Within PBEsol on r2SCAN geometries, magnesium on an aluminum site at an antiphase domain boundary lying on (110) in cubic RuAl [Pm-3m, cubic] (displacement vector 1/2[1-11], after lateral displacement from the ideal structure) (remark: not checked against measurements) is found to have an E_seg at the site nearest the fault plane, negative for binding of -0.433 eV.
The reaction Si-N + H2O → Si-OH + H-N of one molecule with one Si-N bond in hydrogenated amorphous silicon carbonitride (a-SiCN:H, 39 at.% H, Si36N22C28H54 cell) (one typical scissile bond (1.72 Å), attack at Si bearing 3 N and 1 C, leaving-group N attached to 1 H and 2 Si at 118° and 128° to the scissile bond) was studied in transition-state theory on r2SCAN+rVV10 (remark: not checked against measurements; the glass is a bond-switching model; other bonds change too; rough, as the saddle's unstable mode wasn't resolved; leaves out any barrier to the bond's final parting; no tunnelling or back reaction), where its log10 of the attempt frequency in s⁻¹ at 900 °C, including the zero-point energy factor equals 10.7.
As_Si in Si (+1 charge state, excluding phonon scattering by free carriers) was studied in r2SCAN + T-matrix and Boltzmann transport (remark: this method missed its lab check on dopants that give free carriers), where its lattice thermal conductivity at room temperature for a defect concentration of 1 × 10¹⁷ cm⁻³ equals 165 W/(m K), its lattice thermal conductivity (LTC) with 1 × 10^18 defects/cm^3 at room temperature equals 163 W/(m K), its phononic thermal conductivity at room temperature with 1 × 10¹⁹ defects per cubic centimetre equals 150 W/(m K), its κph (T = 300 K, N_def = 1 × 10²⁰ cm⁻³) equals 101 W/(m K) and its lattice thermal conductivity κL (300 K, 1e21 defects/cm³) equals 42.2 W/(m K).
the reaction CH3* → CH2* + H* on N/Ti-terminated TiN(100) was studied in harmonic transition-state theory on RPBE//rev-vdW-DF2 (remark: a much lower path may exist), where its decadic logarithm of the forward rate coefficient in s⁻¹ at 200 °C equals -12.8, its decadic logarithm of the forward rate coefficient in s⁻¹ at 300 °C equals -8.5, its decadic logarithm of the forward rate coefficient in s⁻¹ at 400 °C equals -5.5 and its log10 of the reverse rate constant in s⁻¹ at 300 °C, per site at unit coverages equals 7.5.
A C atom (bonded to 2 H, C and Ga; one of 3 alike) of intact adsorbed GaEt3 on 0.25 ML O(fcc)/Ir(111)-(2×2) (areal coverage of 0.98 per square nanometer) was studied in r2SCAN ΔSCF on r2SCAN+rVV10 geometries (remark: not checked against measurements; at best metastable, as a reacted form is lower), where its core-level C 1s binding-energy shift (relative to C bonded to 2 H, C and Ga in gaseous GaEt3, after adding the adsorbate-free surface's work function) equals -0.99 eV, its initial-state part of the C 1s shift (relative to C bonded to 2 H, C and Ga in gaseous GaEt3, after adding the adsorbate-free surface's work function) equals 0.87 eV and its final-state (screening) part of the C 1s shift (relative to C bonded to 2 H, C and Ga in gaseous GaEt3, after adding the adsorbate-free surface's work function) equals -1.86 eV.
A surface O atom (bonded to 2 Al, and to Si of the adsorbate; 0.1 Å above the adsorbate-free surface's top heavy atom; one of 2 alike) beside the adsorbed product of the step O-H* + O-SiHCl2* → (O)2SiHCl* + HCl (earlier: SiHCl3 binds at O-H and loses Cl as HCl) on hydroxylated (0001) surface of α-Al2O3 with a bridging OH density of 15.3 nm⁻² (areal coverage of 0.73 per square nanometer) was studied in r2SCAN ΔSCF on r2SCAN+rVV10 geometries (remark: its lab check passed, but had no case like this; the product may have lower forms), where its O 1s binding energy (referenced to the vacuum level of the adsorbate-free surface, calibrated to one measured line) equals 535.00 eV, its ΔEB(O 1s) relative to the substrate line equals 0.76 eV, its initial-state contribution to the O 1s core-level shift relative to the substrate peak equals 0.41 eV and its final-state relaxation term in BE(O 1s) − BE(substrate O 1s) equals 0.35 eV.
the gas-phase dissociative ionization e⁻ + ZrO2 → ZrO + O⁺ + 2 e⁻ was studied in ωB97M-V//ωB97X-D3(BJ) (remark: not checked against measurements; a ground state's spin is unsure; spin-contaminated), where its thermochemical onset at 0 K equals 20.18 eV.
Within transition-state theory on ωB97M-V//PBE0-D3(BJ), the gas-phase reaction ZrCp(NMe2)3 + H2O → ZrCp(NMe2)2(OH) + HNMe2 (remark: not checked against measurements; the reactants first form a complex; the barrier from the reactants' complex may be much higher) is found to have a base-10 logarithm of the per-molecule reaction rate in s⁻¹ at 200 °C and p(co-reactant) = 100 Pa of 2.2, a base-10 logarithm of the per-molecule reaction rate in s⁻¹ at 300 °C and p(co-reactant) = 100 Pa of 2.1 and a base-10 logarithm of the per-molecule reaction rate in s⁻¹ at 400 °C and p(co-reactant) = 100 Pa of 2.1.
Within r2SCAN on r2SCAN+rVV10 geometries, a surface Si atom (bonded to 3 Co and Si, and to N of the adsorbate; level with the adsorbate-free surface's top heavy atom) beside intact adsorbed Sn(NMe2)4 on adsorbate-free (111) surface of CoSi2 with Si/Co/Si as its top three atomic layers (areal coverage of 0.91 per square nanometer) (remark: partly dissociated, with a bond stretched by over 18%; at best metastable, as a reacted form is lower) is found to have an atoms-in-molecules (AIM) charge on Si in the ground state of 0.89 e and a Bader charge of Si with the core hole (hole charge included) of 0.05 e.
a cluster of 5 Mo atoms on adsorbate-free tetragonal W2N(001) isostructural with β-Mo2N (putative global minimum, unreacted with the surface) was studied in r2SCAN+rVV10 (remark: this method missed its lab check; rests on an intact structure that is metastable against reacting with the surface; the slab's magnetism may be an artefact; the surface is metastable, as it has a lower form), where its binding energy per atom relative to isolated adatoms (positive = bound) equals 0.72 eV, its E_detach (one atom to an isolated adatom) equals 0.93 eV, its formation energy per metal atom (reference: bulk metal) equals 1.09 eV, its per-atom atomization energy of the supported cluster, to free atoms and the bare surface equals 4.89 eV and its dissociation energy into adsorbed 3-atom and 2-atom clusters equals 1.54 eV.
TS2 for Si–O bond cleavage in SiF3-OSi(OH)3 (SiO2 cluster model) by aqueous H2F3⁻ (3 further explicit waters, etchant at 1 mol/L, associative path; at this point: Si-F forms and H transfer) was studied in B3LYP-D4/C-PCM, where its Si–O(leaving group) distance equals 1.709 Å, its imaginary frequency magnitude equals 70 cm⁻¹, its Si-F distance (forming bond) equals 2.567 Å and its bond angle between the attacking and departing groups equals 79 deg.
Within PBE0-D3(BJ)//ωB97X-D3(BJ), the gas-phase dissociation ZnCl(NMe2) → ZnCl + NMe2 (remark: not checked against measurements) is found to have a 0 K bond dissociation energy of 2.67 eV.